Crystal; Case; Method; Remark; Shortest Co–Si bond [Å]; Longest Co–Si bond length [Å]; Co–Cl bond length to the adsorbate [Å]
uncovered (111) face of CoSi2 with a terminal silicon–cobalt–silicon trilayer; "surface Co atom (bonded to 7 Si, and to Cl of the adsorbate; 0.5 Å below the adsorbate-free surface's top heavy atom; one of 2 alike) beside intact adsorbed MoCl5, coverage = 0.91/nm2"; r2SCAN+rVV10; at best metastable, as a reacted form is lower; 2.24; 2.39; 2.44